Simulation summary

We ran DFT (PBEsol) on a neutral O interstitial defect in monoclinic BaMgAu2Zn2 in C2/m (cell size N_atoms = 24) and found that its DOS near EF (about ±0.4 eV) is 0.370 states/eV per atom.
When a Pt substitutional on Co in orthorhombic YCoSn in Pnma (1 out of 8) is calculated with DFT (r2SCAN), the DOS near EF (about ±0.4 eV) is 0.551 states/eV per atom, the spin polarization P close to the Fermi level is -32.61 %, the net spin magnetization integrated over the cell is 9.994 μB and the largest single-site spin moment (m_max) is 1.739 μB.
We ran DFT (r2SCAN) on a neutral Ru vacancy in Y3Ru2Ni in P4/mmm (24-atom cell) and found that its DOS near EF (about ±0.4 eV) is 0.478 states/eV per atom.
We ran hybrid DFT (HSE06) on a Ge substitutional on Si in triclinic Cu4NiSi2S7 in P1 (1 out of 4) and found that its DOS near EF (about ±0.4 eV) is 0.008 states/eV per atom, its net spin magnetization integrated over the cell is 4 μB and its largest single-site spin moment (m_max) is 1.451 μB.